Simulation summary

Task: estimate the r2SCAN+rVV10 result for the etch step *AlH + *H → AlH2(g) (the Al is an adatom, and takes H from the terrace) on Al(111) + 0.9 H nm⁻² (terrace) (1.10 nm² cell) (remark: the saddle may be that of another motion).
Answer: r(Al-H) at the TS, bond formed 3.41 Å, length of the shortest of 3 scissile Al-H bonds in the transition-state geometry 1.66 Å, Al–H separation at the saddle point (longest of 3 bonds broken in the reaction) 2.98 Å and lower bound on the imaginary frequency of the transition state 408 cm-1